First-principles data

| Formula | Space group | Case | Theory | Change in total supercell magnetisation on introducing a vacancy [Bohr magnetons] |
|---|---|---|---|---|
| As4Si2Sr3 | C2/c, monoclinic | neutral silicon-site vacancy | r2SCAN | 0.00 |